DFT (LDA) gives a free-standing 2D crystal of BiCl3 (-1.6% uniaxial strain in its plane, at right angles to a shortest lattice vector) a strain energy E_s of 0.174 meV per atom and a σ_2D (uniaxial, tensile positive) of -0.067 N/m.
DFT-PBE predicts that InAlAsSb in No. 25 (+2.4% biaxial strain in the (001) plane) has a strain energy E_s of 7.142 meV per atom and an average in-plane stress (tensile positive) of 1.668 GPa.
GFN1-xTB (tight binding) gives InGa5N6 in No. 146 (+1.6% biaxial strain in the (11-20) plane, other dimensions held) a strain energy E_s of 4.746 meV per atom and an average in-plane stress (tensile positive) of 3.379 GPa.
PET-OMat-S (machine-learned potential) gives Zr2CoNiIn in No. 65 (+1.5% biaxial strain in the (001) plane) a strain energy E_s of 3.885 meV per atom and an average in-plane stress (tensile positive) of 2.426 GPa.
DFT (LDA) gives Ag2Cu3Se4 in No. 215 (+1.6% biaxial strain in the (001) plane) a strain energy E_s of 1.282 meV per atom and an average in-plane stress (tensile positive) of 0.618 GPa.
rigid-ion Morse (force field) gives Si2GeO6 in No. 21 (+1.6% uniaxial strain along [100]) a strain energy E_s of 1.407 meV per atom and a σ_uniaxial (tensile > 0) of 1.906 GPa.
DFT-PBEsol predicts that orthorhombic tridymite (SiO2) in C2221 (+4.5% uniaxial strain along [010], other dimensions held) has a strain energy E_s of 6.376 meV per atom and a σ_uniaxial (tensile > 0) of 3.460 GPa.
optB88-vdW predicts that tetragonal InTe in I4/mcm (+3% shear strain between [100] and [001]) has a strain energy E_s of 1.265 meV per atom and a shear stress σ_s of 0.401 GPa.
DFT-PBE gives ordered In0.75Ga0.25Sb in No. 8 (-1.5% biaxial strain in the (001) plane, other dimensions held) a strain energy E_s of 4.584 meV per atom and an average in-plane stress (tensile positive) of -1.436 GPa.
GFN1-xTB (tight binding) predicts that ordered Sn0.3Ge0.4Si0.3 in No. 8 (+3% biaxial strain in the (11-20) plane, other dimensions held) has a strain energy E_s of 19.82 meV per atom and an average in-plane stress (tensile positive) of 3.818 GPa.
DFT-PBEsol predicts that ordered Zr0.25Ti0.75O2 in No. 21 (+1.5% uniaxial strain along [001]) has a strain energy E_s of 1.237 meV per atom and a σ_uniaxial (tensile > 0) of 2.258 GPa.
SevenNet-0+D3(BJ) (machine-learned potential) predicts that Mg2Cd2Se3Te in No. 156 (+3.6% biaxial strain in the (0001) plane) has a strain energy E_s of 15.50 meV per atom and an average in-plane stress (tensile positive) of 2.263 GPa.
rigid-ion Morse (force field) gives BaSrTi2O6 in No. 99 (+1.6% biaxial strain in the (001) plane) (remark: doubtful) a strain energy E_s of 4.343 meV per atom and an average in-plane stress (tensile positive) of 3.419 GPa.
Stillinger-Weber (force field) predicts that 2H-ZnS (+1.5% uniaxial strain along [1-100]) has a strain energy E_s of 0.801 meV per atom and a σ_uniaxial (tensile > 0) of 0.887 GPa.
PET-OMat-S (machine-learned potential) gives MgZn2O3 in P3m1 (-0.75% biaxial strain in the (0001) plane) a strain energy E_s of 0.841 meV per atom and an average in-plane stress (tensile positive) of -1.475 GPa.
PET-OMAD-S (machine-learned potential) gives TaNbFe4In2 in No. 166 (+2.4% biaxial strain in the (0001) plane, other dimensions held) a strain energy E_s of 22.45 meV per atom and an average in-plane stress (tensile positive) of 10.22 GPa.